Simulation summary

Ba3Pt7Ga2 (C2/m) / GGA-PBEsol (remark: doubtful: it relaxed to a cell whose proportions differ from the given one's by over 8%) / lowest optical phonon frequency at Γ (imaginary shown as negative) 58.85 cm-1
Hf5CN4 (I4/mmm), (001) surface, 11.3 Å film / GGA-PBEsol / theoretical band gap 0.00 eV
FePTa4 (P4/mcc), point defect W_{Ta}, site fraction 1/16 / DFT-LDA (remark: doubtful: it includes the strain energy of another functional's geometry) / substitution energy 0.40 eV
Ag2HgGeSeTe3 (Cm), (010) surface, 8.9 Å film / PET-MAD-S 1.6 (machine-learned potential) / surface formation energy 0.28 J m-2
F5KN2O2S (P21/m) / r2SCAN+D3(BJ) / lattice parameter along the a axis 5.133 Å / unit-cell parameter b 5.338 Å
BiPt2Se3 (R-3m), point defect Sn_{Bi}, site fraction 1/4 / OFR2 (remark: doubtful: it includes the strain energy of another functional's geometry) / substitution energy -0.17 eV
AsC2SnTa4 (P-6m2), point defect Hf_{Ta} (site 1 of 2), site fraction 1/16 / r²SCAN / substitution energy -0.94 eV
Pb2Pt(100) surface (I4/mcm), 10.5 Å thin film / GGA-PBEsol / near-Fermi-level density of states (DOS, window half-width ≈ 0.2 eV) 0.647 states/eV per atom
YSc4Al3N8 (R3m) / mBEEF / theoretical largest gap near EF 0.694 eV / theoretical HOMO-LUMO gap 0.694 eV
ordered MoSe0.5Te1.5 (Pm), nanosheet, 1L / r2SCAN+rVV10+SOC / near-Fermi-level density of states (DOS, window half-width ≈ 0.2 eV) 0.213 states/eV per atom
Ca3Ag2 (P4/mbm), (100) surface, 4.0 Å film / r2SCAN+SOC (remark: doubtful) / near-Fermi-level density of states (DOS, window half-width ≈ 0.2 eV) 0.783 states/eV per atom
AsBaFMg (P4/nmm), point defect Si_{As}, site fraction 1/8 / HSE (remark: doubtful) / M_tot per cell 1 μB / largest local magnetic moment (spin contribution) 0.185 μB